Computed values

Crystal, Space group, Case, Functional, Net moment [μB per atom]
In2CoNi2, P-3m1, -, r2SCAN, 0.5
MnBaP2Se8, P-3, -, HSE12s, 0.2
AgPtMn2, F222, -, optB86b-vdW, 2.0
Ti2ZrMoSeS7, Cm, -, r2SCAN+rVV10, 0.2
U2N2Te, I4/mmm, -, BLYP, 0.8
Mn2Ga2Si, -, "(0001) film, about 10 Å thick (on the ordered crystal's own axes), with Pb for the outermost Ga", HSEsol, 1.2
Ni2Co3O8, C2/m, "(1 0 0) facet, 4.4 Å thick film", PBEsol, 0.1
IrCo2Fe13, P4/mmm, -, r2SCAN, 2.4